Calculated properties

HgMnSe2 (P6_3/mmc), neutral Mn-site vacancy, 32-atom cell, μi = μi(pure element) by r2SCAN+rVV10 → defect formation enthalpy ΔHf 3.9 eV
ZnPt5Sc2 (Pbam), (100) slab, thickness t = 13.9 Å by HSEsol → E_vac − EF 4.1 eV
wurtz-stannite CdCu2SiS4, Sn incorporated on the S sublattice (site 2 of 3), 1 in every 16 substituted by HISS (remark: doubtful) → calculated largest spacing between adjacent energy levels near the Fermi level 0.929 eV [measured: undoped CdCu2SiS4 (orthorhombic, Pmn21): band gap = 2.45 eV]
ScGeO (P4/nmm), N incorporated on the O sublattice, 1 in every 8 substituted by AM05 (remark: doubtful) → density of electronic states g(E) within roughly 0.4 eV on either side of the Fermi level 0.198 states/eV per atom
NbIr (P4/mmm), Cd substituting for Nb, 1 in 16 by DFT (PBEsol) → substitution energy E_sub 1.6 eV
AgAu4Pt (Cmc2_1), (010) slab, thickness t = 14.8 Å by HSE06 hybrid DFT (remark: doubtful: the cells may differ in a second way, such as a distortion that only some of them made, so their differences needn't come from the stated change) → E_vac − EF 5.0 eV
ZnCaSe2 (Cmmm) by HSE06 hybrid DFT (remark: doubtful) → mh* (harmonic average over directions) 1.546 m_e
rutile iridium oxide, Se incorporated on the Ir sublattice, doped with 25% selenium by r2SCAN+SOC → density of electronic states g(E) within roughly 0.4 eV on either side of the Fermi level 0.409 states/eV per atom